Q: What does r²SCAN+rVV10 give for SnVTe4 (space group #187)?
A: The lowest optical phonon at the zone centre (negative if imaginary) is 11.15 cm⁻¹.

Task: estimate the HSE06 result for ScRh2NiB (space group #123).
Answer: volume 12.9 Å³/atom

Task: estimate the PBEsol result for Cu3Sc3SeS5 (space group P31m) (on the lattice of Cu3Al3SeS5).
Answer: mean distance to the nearest neighbour 2.259 Å and mean distance from the Sc site to its 4 nearest neighbours 2.411 Å

Q: What does PET-OMat-S (machine-learned potential) give for Zn2Cu (space group #129) (under biaxial strain of -1.2% in the (001) plane) (remark: without LO-TO splitting)?
A: The highest zone-center phonon frequency is 208 cm-1.

Q: What does r²SCAN give for BaInPdCd (space group R3m)?
A: The density of states within about 0.2 eV of the Fermi level is 0.617 states/eV per atom and the mean Fermi velocity is 4.516 10⁵ m/s.

Q: What does SevenNet-l3i5 (machine-learned potential) give for LiNa2CuO2 (space group #139)?
A: The elastic constant C44 is 13.08 GPa, the Poisson's ratio (Hill average) is 0.270, the longitudinal speed of sound in a polycrystal is 5.193 km/s, the transverse speed of sound in a polycrystal is 2.916 km/s and the elastic Debye temperature is 398.0 K.

Q: What does OFR2 give for Mg6CuGa (space group I4/mmm)?
A: The formation energy is -0.03 eV/atom.

Q: What does GFN1-xTB (tight binding) give for PbSi7 (space group #8)?
A: The density of states within about 0.2 eV of the Fermi level is 0.140 states/eV per atom.

Q: What does r²SCAN give for SnGe (space group #187)?
A: The lattice constant a is 4.316 Å, the lattice constant c is 7.139 Å, the density is 5.517 g/cm³, the mean distance to the nearest neighbour is 2.566 Å, the shortest distance from Ge to its first shell of neighbours is 2.481 Å and the longest distance from Ge to its first shell of neighbours is 2.651 Å.

Q: What does r²SCAN give for CdV2Te4 (space group #12)?
A: The mean distance from the Cd site to its 6 nearest neighbours is 3.013 Å.

Task: estimate the WC result for SrNi2Si2 (space group #139).
Answer: computed band gap 0.00 eV

Task: estimate the HSE06 result for Nb5Ru (space group #123) (uniaxial strain ∥ [100]: +1.6%).
Answer: density of states within about 0.2 eV of the Fermi level 0.653 states/eV per atom, energy relative to the unstrained cell 1.355 meV/atom and uniaxial stress, positive in tension 1.360 GPa